We ran RPBE on a calcium monovacancy in Al2Ca [#227] (remark: the same calculation in r2SCAN missed its lab check on diffusion in compounds) and found that its activation barrier for hopping is 0.59 eV and its activation energy for diffusion (formation + migration), stoichiometric crystal at 300 °C is 1.93 eV.
We ran ωB97M-V/C-PCM//B3LYP-D4 on the aqueous cleavage of the Si-O bond of Si(OSiH3)2(CH3)-OSiH3 (a cluster model of a low-k organosilicate) by HF with HCl (3 further explicit waters, etchant at 1 mol/L, its parts already together, associative path) (remark: this method missed its lab check) and found that its Gibbs free energy of the reactant complex relative to the separated reactants at 25 °C is 30.5 kJ mol⁻¹, its Gibbs free energy of the first transition state (Si-F bond formation and 3 H transfers) relative to the separated reactants at 25 °C is 84.2 kJ mol⁻¹, its free-energy difference at 25 °C (first intermediate, an adduct, minus separated reactants) is 55.8 kJ mol⁻¹, its Gibbs free energy change from the separated reactants to the second intermediate, an adduct, at 25 °C is 56.8 kJ mol⁻¹ and its Gibbs energy ΔG of the post-reactive complex relative to the reactants at infinite separation (25 °C) is 20.3 kJ mol⁻¹.
We ran r²SCAN on PBEsol geometries on randomly located nitrogen interstitial defects (N_i) in cobalt monosilicide [#198] (6.2 per 100 lattice sites) (remark: run without spin, though such a defect may be magnetic) and found that its electronic density of states at the Fermi energy, N(EF) is 0.31 states/(eV atom).
We ran r²SCAN-D4//ωB97X-D3(BJ) on the gas-phase ion-pair formation e⁻ + LiMe → Li⁺ + CH3⁻ + e⁻ (remark: not checked against measurements) and found that its thermochemical threshold at 0 K is 7.29 eV.
When a pair made of an oxygen monovacancy and a fluorine-for-oxygen substitution in ordered Hf0.5Zr0.5O2 [#7] (polar orthorhombic phase, Hf and Zr in alternate (001) planes, charge 0, spin 1/2, on the O site with 2 Hf and 1 Zr at a mean 2.11 Å and the O site with 2 Hf and 2 Zr at a mean 2.19 Å, about C1 symmetry) is calculated with HSE, the integrated spin density summed over all F sites is 0.01 electrons, the integrated spin density summed over all Hf sites is 0.33 electrons, the integrated spin density summed over all O sites is 0.28 electrons and the integrated spin density summed over all Zr sites is 0.39 electrons.
When a Zn atom (neighbours O at 1.95, 2.00, 2.02 and 2.10 Å; nearest metal Ga at 2.61 Å; 1.98 Å from the defect) at an O vacancy (charge +1; the missing O was bonded to 1 Ga and 3 Zn; nearest metals Ga at 1.6 Å, Zn at 2.0 Å, Zn at 2.0 Å, Zn at 2.6 Å and Zn at 3.5 Å) in amorphous mixed oxide of indium, gallium and zinc in the atomic proportions 1:3:6 is calculated with LAK on r²SCAN geometries (remark: a learned potential made the glass; this form is never the stable one in HSE06), the s-projected atomic spin population (PAW sphere) is -0.002 electrons, the l = 1 projected spin population in the atom's PAW augmentation sphere is -0.001 electrons and the on-site d spin population (PAW sphere) is 0.004 electrons.
When the gas-phase reaction In(nacnac)3 → In(nacnac)2 + nacnac (nacnac: N,N'-dimethyl-2,4-pentanediiminato) is calculated with PBE0-D3(BJ), the In-N bond length to the leaving ligand in the reactant is 2.244 angstrom, the total Mayer-Wiberg bond order to the leaving ligand is 0.92, the Q_Bader(L), L = leaving ligand, reactant geometry is -0.61 e and the bond snapping energy (electronic, unrelaxed fragments) is 394 kJ mol⁻¹.
We ran r²SCAN on an O atom (bonded to 1 In, 1 Ga and 1 Zn; to 1 In, 2 Ga and 1 Zn without the defect; 3.87 Å from the defect) at an O vacancy (charge +2; the missing O was bonded to 1 In, 1 Ga and 1 Zn; nearest metals In at 2.2 Å, Ga at 2.5 Å, Zn at 2.7 Å, Zn at 3.0 Å and Ga at 3.8 Å) in amorphous mixed oxide of indium, gallium and zinc in the atomic proportions 1:3:2 (remark: not checked against measurements; a learned potential made the glass; includes a lasting rearrangement of the glass; without the cell's charged background, about 0.2 eV higher per unit of positive charge; with the core hole its sign may differ) and found that its initial-state O 1s core-level binding energy shift relative to the O average in the defect-free film is -0.38 eV and its O 1s binding energy shift without final-state effects, relative to the same atom in the absence of the defect is -0.43 eV.